Simulation summary

compound & space group & system & functional & result \\
\hline
TiGe2O6 & No. 136 & - & r²SCAN & ρ_calc 5.50 g/cm3; ΔE vs. competing phases 34 meV atom⁻¹; E_coh 5.56 eV per atom \\
Ca3NdTbTe2Se3 & No. 160 & - & r2SCAN+rVV10 & ρ_calc 5.50 g/cm3; ΔE vs. competing phases 15 meV atom⁻¹; N(E_F) 0.19 per eV per atom \\
Mg3Nb2N5 & C2/m & - & r²SCAN & ρ_calc 5.29 g/cm3; ΔE vs. competing phases 47 meV atom⁻¹; E_coh 5.42 eV per atom; N(E_F) 0.14 per eV per atom \\
ZnSb2 & No. 122 & - & r2SCAN+rVV10 & ρ_calc 5.25 g/cm3; ΔE vs. competing phases 84 meV atom⁻¹; E_coh 2.40 eV per atom \\
Na2Hf3S6 & No. 12 & - & r²SCAN & ρ_calc 5.54 g/cm3; ΔE vs. competing phases 1 meV atom⁻¹; E_coh 5.29 eV per atom; N(E_F) 0.32 per eV per atom \\
GaVO4 & P3121 & - & r²SCAN & ρ_calc 3.30 g/cm3; ΔE vs. competing phases 20 meV atom⁻¹; E_coh 5.46 eV per atom \\
V2W2FeB4 & No. 12 & - & r²SCAN & ρ_calc 10.74 g/cm3; ΔE vs. competing phases 23 meV atom⁻¹; E_coh 6.68 eV per atom; N(E_F) 0.37 per eV per atom \\
K2Sn2Se3 & No. 199 & - & r²SCAN & ρ_calc 3.60 g/cm3; ΔE vs. competing phases 59 meV atom⁻¹; E_coh 3.13 eV per atom \\
W3MoSe8 & P-6m2 & - & r2SCAN+rVV10 & ρ_calc 8.54 g/cm3; ΔE vs. competing phases 1 meV atom⁻¹; E_coh 5.03 eV per atom \\
Cs7Li4TlTa4O16 & No. 1 & - & r2SCANh & ρ_calc 5.50 g/cm3; ΔE vs. competing phases 27 meV atom⁻¹ \\
Sm3Os & Pnma & - & r²SCAN & ρ_calc 9.41 g/cm3; ΔE vs. competing phases -10 meV atom⁻¹; N(E_F) 0.74 per eV per atom \\
TiNb2 & P-3m1 & no spin & r2SCAN+rVV10 & ρ_calc 7.37 g/cm3; E_coh 6.11 eV per atom; N(E_F) 1.838 per eV per atom \\